a-InGaZnO4 cooled at a rate of 270 × 10¹² K/s, Zn atom (bonded to 5 O at 1.95 to 2.31 Å), defect-free, quenched sample 7 | r2SCAN (remark: such values missed their lab check; a learned potential made the glass) | quadrupole coupling C_Q of ⁶⁷Zn -13.6 MHz | field-gradient asymmetry η 0.51